DFT results

With r2SCAN+D3(BJ), we obtain for ordered In0.125Ga0.875Se0.875S0.125 (P3m1) (shear strain of +2.25% between the [1-100] and [0001] directions) a nearest-neighbor distance averaged over all atoms of 2.457 Å, a shortest S nearest-neighbour distance of 2.384 Å and a maximum first-shell S–neighbour separation r_max of 2.385 Å.
With RPBE, we obtain for ZrSi2O6 (C2) (under uniaxial strain of +2% in the [100] direction, other dimensions fixed) (remark: doubtful) an average electron effective mass of 1.28 m_e.
Calculations on Sb2SSeTe (R3m) with r2SCAN+D4 (remark: doubtful) yield a directionally averaged hole effective mass (harmonic mean) of 0.360 m_e.
With HSE06@PBE, we obtain for InAl2As3 (C222) (+0.8% uniaxial strain along [010]) a computed band-gap energy of 1.78 eV.
With DFT (LDA), we obtain for SnGe7Se8 (Cm) (remark: doubtful: it includes the strain energy of another functional's geometry) a ΔHf of -0.20 eV atom⁻¹.
With DFT (PBE), we obtain for Sc6InSnC2 (Fm-3m) (ε_[110] = +2%, uniaxial) an average DOS within approximately ±0.2 eV of the Fermi level of 0.362 states/eV per atom, a strain energy per atom of 4.155 meV per atom and a uniaxial normal stress (compression negative) of 3.645 GPa.
Calculations on Mg3ZnSi2O8 (R-3m) with DFT (PBEsol) yield an average volume per atom of 9.5 Å³/atom.
With MACE-MPA-0 (machine-learned potential), we obtain for CuFe2Co2Ni7 (P-4m2) a shear modulus (VRH average) of 96.31 GPa, a Young's modulus (Voigt–Reuss–Hill average) of 247.9 GPa, a C11 of 273.6 GPa, a C12 of 150.9 GPa, a C13 of 153.6 GPa and a C33 of 281.2 GPa.